DFT results

Compound & Case & Method & Remark & Orders of magnitude by which uptake on Mo(110) is faster than on Ta$_2$O$_5$ at 250 °C \\
\hline
pair of bare Mo(110) and, as its reference, amorphous Ta$_2$O$_5$ with 4.7 OH/nm² & initial uptake of MoCl5 after the inhibitor pyridine (100 Pa; a full layer wherever it stays), 10 Pa precursor partial pressure & transition-state theory on optB88-vdW//r²SCAN+rVV10 (no better than guessing on published processes) & r2SCAN+rVV10 missed its lab check on sticking probabilities; first steps on ideal surfaces, not a film's selectivity; one patch of a glass that a learned potential made; the slab has a lower form; this approach missed its lab check on selectivity; uptake on Mo(110) may be too high; uptake on Ta2O5 may be too high & 0.0 \\